Simulation summary

1. monoclinic hafnium oxide (P2_1/c), O(i)–Ti(Hf), charge +1, spin 1/2, about C1 symmetry, nucleus: O with 3 Hf at 2.04 to 2.13 Å and 1 O at 2.33 Å, 2.33 Å from the atom with the most spin: hybrid DFT (HSE06) ¹⁷O isotropic hyperfine coupling constant -20.9 MHz, ¹⁷O dipolar hyperfine coupling T (A∥ = a_iso + 2T) -14.6 MHz, ¹⁷O quadrupolar coupling constant CQ 1.01 MHz, asymmetry parameter of the electric-field-gradient (EFG) tensor 0.23, integrated spin magnetization in the atom's Voronoi volume 0.082 electrons, s-projected spin magnetization within the atom's PAW sphere 0.003 electrons
2. sapphire (alumina), Ga(Al)–Cl(O), charge 0, spin 1/2, about C1 symmetry, nucleus: O with 3 Al at 1.81 to 1.91 Å, 2.47 Å from the atom with the most spin: PBEsol on HSE06 geometries (remark: this charge is never the stable one) ¹⁷O isotropic hyperfine coupling constant -17.1 MHz, ¹⁷O dipolar hyperfine coupling T (A∥ = a_iso + 2T) -3.14 MHz, integrated spin magnetization in the atom's Voronoi volume 0.025 electrons